We ran LDA on YLu2Hg3 (P4/mmm) and found that its DOS within ~0.2 eV of E_F is 0.902 states/eV per atom.
When CaPb3 (Pm-3m) (-3% isotropic strain within the (001) plane) is calculated with PET-OMat-S (machine-learned potential), the energy relative to the unstrained structure is 4.750 meV atom⁻¹ and the avg. in-plane stress (+ = tension) is -0.951 GPa.
When In3AlSb2As2 (P3m1) is calculated with PET-MAD-S 1.6 (machine-learned potential), the Voigt–Reuss–Hill shear modulus is 24.43 GPa, the Hill Young's modulus E_H is 63.22 GPa, the single-crystal elastic constant C11 is 85.32 GPa, the single-crystal elastic constant C12 is 36.95 GPa, the single-crystal elastic constant C13 is 28.23 GPa and the single-crystal elastic constant C33 is 103.3 GPa.
We ran r2SCAN+rVV10 on C7H7NO3Se (P-1) (remark: doubtful) and found that its hole conductivity effective mass (directional harmonic mean) is 3.367 m₀.
We ran HSE06 on LaTiFe2Ge2 (P-3m1) and found that its DOS within ~0.2 eV of E_F is 0.344 states/eV per atom.
We ran r2SCAN+D3(BJ) on H3Te2 (P1) and found that its heat of formation is 0.19 eV/atom.
We ran PBEsol on Cu2Ag (C2/m) and found that its computed energy band gap is 0.00 eV.
When AuPd4 (Immm) is calculated with PBEsol, the average volume per atom is 15.0 Å³/atom.
We ran SG4 on BaCuZn3 (Pm-3m) and found that its DOS within ~0.2 eV of E_F is 0.620 states/eV per atom, its Voigt–Reuss–Hill shear modulus is 28.62 GPa, its Hill Young's modulus E_H is 72.81 GPa, its single-crystal elastic constant C11 is 137.0 GPa, its single-crystal elastic constant C12 is 11.42 GPa and its single-crystal elastic constant C44 is 15.85 GPa.
We ran r2SCAN+rVV10 on Ge2ZrF8 (C2/m) and found that its heat of formation is -3.01 eV/atom.
When Fe5Co6Ga (Cmmm) is calculated with SOGGA, the computed energy band gap is 0.00 eV.
We ran PBEsol+DMFT on Ba2MnTeO6 (I4/mmm) (remark: not the ground state) and found that its largest persistent d-electron local moment in the paramagnet is 4.788 Bohr magnetons and its largest instantaneous d-shell magnetic moment is 4.810 Bohr magnetons.